Task: estimate the DFT-PBEsol result for the band of the scissor of NH2 bonded to Si (3 modes per cell) at the reacting site before the step N-H* + Si(nPr)Cl3 → N-Si(nPr)Cl2* + HCl on β-Si3N4(0001) with 6.0 NH2 and 6.0 NH per nm² (1.5 nm² cell) (remark: not checked against measurements; rough, from few k-points).
Answer: in-plane infrared intensity I_x + I_y per cell 24 km/mol

Task: estimate the r²SCAN+rVV10 result for the band of the O-H stretch of weakly hydrogen-bonded OH bonded to Si (the highest in wavenumber of 3 such; 2 modes per cell) at the reacting site after the step Zr-O-H* + HfCl4 → Zr-O-HfCl3* + HCl (earlier: ZrCl4 binds at O-H and loses Cl as HCl, then H2O replaces the grafted group's Cl with OH, releasing HCl (three times)) on (101)-oriented alpha-cristobalite SiO2 with 4.9 Q3 Si-OH surface sites per nm² (1.6 nm² surface cell) (remark: not checked against measurements; the product may have lower forms).
Answer: surface-normal component of the infrared intensity per cell 26 km/mol

Q: What does DFT-PBEsol give for the band of the rock of GeH3 bonded to Si (mixed with the motion of the slab's own bonds; 4 modes per cell) at the reacting site after the step Ge2H6(g) → GeH3* + GeH3* (at two top atoms that face each other across a trough (bare Si and bare Si)) on otherwise hydrogen-covered silicon (110) face (1.3 nm² surface cell) (remark: not checked against measurements; the product may have lower forms; less sure, as it couples to atoms that were held; rough, from few k-points)?
A: The in-plane infrared intensity I_x + I_y per cell is 17 km/mol.

Task: estimate the DFT-PBEsol result for the band of the symmetric C-H stretch of CH3 bonded to Ga (one mode per cell) at the reacting site after the step AlMe2* → AlMe* + Me* (earlier: AlMe3 monomer dissociates at its bond to Me) on bare amorphous InGaZnO4 (1.2 nm² cell) (remark: not checked against measurements; one small patch, and a learned potential made the glass; the product may have lower forms; rough, from few k-points).
Answer: in-plane infrared intensity I_x + I_y per cell 0.5 km/mol

Task: estimate the rev-vdW-DF2 result for the band of the C-C stretch of CH bonded to two C and Co (mixed with the bend of CH bonded to two C and Co; the higher in wavenumber of 2 such; 2 modes per cell) at the reacting site after the step CoCp(CO)2 → Co(C5H5)(CO)* + CO* on clean Ru(0001) (1.0 nm² surface cell) (remark: not checked against measurements; the product may have lower forms).
Answer: surface-normal component of the infrared intensity per cell 0.0 km/mol

Q: What does DFT-PBEsol give for the band of the Hf-N stretch of NH bonded to three Hf (mixed with the bend of NH bonded to three Hf; the higher in wavenumber of 2 such; one mode per cell) at the reacting site after the step N-H* + HfCl4 → N-HfCl3* + HCl on monoclinic HfO2(001) after amination, bearing bridging NH2 at 3.8 nm⁻² and bridging OH at 3.8 nm⁻² (1.1 nm² surface cell) (remark: not checked against measurements; the product may have lower forms)?
A: The surface-normal component of the infrared intensity per cell is 5.0 km/mol.

Q: What does rev-vdW-DF2 give for the band of the umbrella of CH3 bonded to three Mo (one mode per cell) at the reacting site after the step AlMe3 → AlMe2* + Me* on clean Mo(110) (1.1 nm² surface cell) (remark: not checked against measurements; the product may have lower forms)?
A: The surface-normal component of the infrared intensity per cell is 10 km/mol.

Task: estimate the DFT-PBEsol result for the band of the rock of CH3 bonded to N (mixed with the rock of CH3 bonded to C; the lower in wavenumber of 2 such; 4 modes per cell) at the reacting site after the step Hf(NEtMe)4 → Hf(NEtMe)3* + NEtMe* on pristine Ge(100) in the p(2×2) asymmetric-dimer structure (1.3 nm² surface cell) (remark: not checked against measurements; another conformer than in r2SCAN+rVV10; the product may have lower forms).
Answer: surface-normal component of the infrared intensity per cell 2.6 km/mol